First-principles data

[PET-OMat-S (machine-learned potential)] pyrochlore Mo2Gd2O7, uniaxial [001] strain of +0.5%: energy relative to the unstrained cell = 0.227 meV/atom, uniaxial stress, positive in tension = 1.030 GPa
[PBEsol] PbI2, free-standing 2D crystal, isotropic in-plane strain of +2% (remark: without LO-TO splitting): top optical phonon = 118 cm-1